First-principles data

[DFT-r2SCAN] Mg5Sb12Sn6Zn (No. 82), (105) face: surface energy per unit area = 0.5 J m⁻²
[r2SCAN+rVV10 with independent particles and HSE06's gap, where absorption reaches 1 per μm] KInSe (Pmn21), gap: HSE06, wavelength: 589, thickness: 500 (remark: by direct transitions alone, 0.08 eV above the indirect gap): optical absorption edge taken at α = 1 μm⁻¹ = 1.71 eV